Calculated properties

Task: estimate the HSE06+rVV10 on r2SCAN+rVV10 geometries result for single Zr atom on freestanding 1T-ZrS2 monolayer with one S vacancy in the top S layer (adsorption from the upper side, 47 sheet atoms per supercell).
Answer: highest filled level relative to the vacuum (on the atom's side) -5.07 eV and lowest empty level relative to the vacuum (on the atom's side) -4.45 eV

Task: estimate the HSE06+rVV10 on r2SCAN+rVV10 geometries result for one Hf atom on free-standing monolayer 1T-HfSe2 with two Se vacancies, one in each face and as close as they can be (where it lands, in a periodic sheet of 46 atoms) (remark: the spin state depends on the k-mesh).
Answer: highest filled level relative to the vacuum (on the atom's side) -4.68 eV and lowest empty level relative to the vacuum (on the atom's side) -4.36 eV

Q: What does r2SCAN+rVV10 give for one Sr atom on free-standing monolayer 1H-MoS2 with O substituting both S atoms of one column (as adsorbed, periodic sheet model with 81 atoms) (remark: the spin state depends on the k-mesh)?
A: The highest filled level relative to the vacuum (on the atom's side) is -3.42 eV and the lowest empty level relative to the vacuum (on the atom's side) is -3.19 eV.

Task: estimate the HSE06+rVV10 on r2SCAN+rVV10 geometries result for one In atom on free-standing monolayer 1H-MoS2 with O substituting both S atoms of one column (as adsorbed, periodic sheet model with 81 atoms) (remark: the spin state depends on the k-mesh).
Answer: highest filled level relative to the vacuum (on the atom's side) -4.32 eV and lowest empty level relative to the vacuum (on the atom's side) -3.99 eV